{"formula": "bare rutile SnO₂(110)", "case": "ordered monolayer of the phosphonic acid C4H11O3P (R-PO(OH)2 → RPO3H* + H*, R = butyl, H* on a surface anion), 3.11 molecules per nm², 2 per cell", "xc": "optB88-vdW on rev-vdW-DF2 geometries", "remark": "not checked against measurements; sensitive to the slab's thickness; a proton has passed between the heads, so the equation gives their average form", "reaction energy per molecule (from the uncoated surface and the gas, negative if favourable) [eV]": -3.77}
{"formula": "(111) face of bare gold", "case": "ordered monolayer of the alkyne C12H5F17 (R-C≡CH → RCC* + ½ H2, R = 1H,1H,2H,2H-perfluorodecyl), 2.75 molecules per nm², 1 per cell", "xc": "BEEF-vdW on rev-vdW-DF2 geometries", "remark": "not checked against measurements; without the herringbone reconstruction", "reaction energy per molecule (from the uncoated surface and the gas, negative if favourable) [eV]": -0.10, "work function of the uncoated surface [eV]": 5.37}
{"formula": "(100) face of bare copper", "case": "ordered monolayer of the phosphonic acid C12H24F3O3P (R-PO(OH)2 → RPO3H* + ½ H2, R = 12,12,12-trifluorododecyl), 3.16 molecules per nm², 1 per cell", "xc": "r2SCAN+rVV10 on rev-vdW-DF2 geometries", "remark": "not checked against measurements", "reaction energy per molecule (from the uncoated surface and the gas, negative if favourable) [eV]": -2.84, "work function of the uncoated surface [eV]": 4.66}